When rutile hafnium(IV) oxide (P4$_2$/mnm) is calculated with LDA (remark: doubtful: it includes the strain energy of another functional's geometry), the E − E(P21/c) is 75.78 meV atom⁻¹.